{"compound": "AsS₂SbSc₄", "space_group": "#166", "system": "superlattice period 1 + 1", "method": "PET-OMat-S (machine-learned potential)", "heat of formation [eV per atom]": -1.49}
{"compound": "Pd₄W", "space_group": "#87", "method": "r2SCAN", "heat of formation [eV per atom]": -0.08}